Computed values

Crystal	Space group	Method	Optical birefringence at a wavelength of 248 nm based on the HSE06 electronic structure	Refractive index n at 248 nm from the HSE06 band structure
monoclinic Cu2SiTe3	Cc, no. 9	hybrid DFT (HSE06)	0.302	2.58
tetragonal MnBaPF	P4/nmm, no. 129	hybrid DFT (HSE06)	0.440	2.12
tetragonal Al2GeTe	I-42d, no. 122	hybrid DFT (HSE06)	0.282	2.64
tetragonal ordered Mg0.25Zn0.75Te	I-42m, no. 121	hybrid DFT (HSE06)	0.023	3.65
kesterite ZnCu2SiTe4	-	hybrid DFT (HSE06)	0.269	2.74
monoclinic Ga2Se5	C2/m, no. 12	hybrid DFT (HSE06)	1.740	2.31
tetragonal GaZn2CuTe4	I-42m, no. 121	hybrid DFT (HSE06)	0.127	3.14
orthorhombic Cu2SiS3	Cmc21, no. 36	hybrid DFT (HSE06)	0.619	2.91
hexagonal zinc telluride	P63mc, no. 186	hybrid DFT (HSE06)	0.026	3.27
Na3Mg2SbS6	C2/m	hybrid DFT (HSE06)	0.133	2.85
tetragonal ZnAg2SiTe4	I-4, no. 82	hybrid DFT (HSE06)	0.556	2.69
monoclinic Zn2MgTe3	Cc, no. 9	hybrid DFT (HSE06)	0.066	3.61